First-principles data

* ordered In<sub>0.5</sub>Ga<sub>0.5</sub>Te, sheet: hybrid DFT (HSE06) (remark: doubtful) ionization potential 5.86 eV
* vacancy-ordered double perovskite Cs<sub>2</sub>TeBr<sub>6</sub>, (111) surface, d<sub>slab</sub> = 18.8 Å: DFT-PBEsol ionization potential 5.94 eV
* SnGe<sub>4</sub>Si [Cm], (010) surface, hydrogen-terminated film, 6.1 Å thick: GAM ionization potential 4.55 eV
* Ga<sub>6</sub>Te<sub>3</sub>SeS<sub>2</sub> [Cm], sheet, number of layers: 2: r2SCAN+D3(BJ) (remark: doubtful) ionization potential 5.27 eV
* ZrICl [C2/m], sheet, number of layers: 2: rVV10 ionization potential 4.27 eV
* CaHI [P4/nmm], sheet, 3 layers: DFT (LDA) ionization potential 6.47 eV
* (10-10)-oriented β2-Na2ThF6 surface, 10.4 Å thick film: DFT (r2SCAN) ionization potential 8.35 eV
* TlF, (010) film, t ≈ 9 Å, outermost Tl atoms replaced with Cs: DFT (r2SCAN) ionization potential 4.46 eV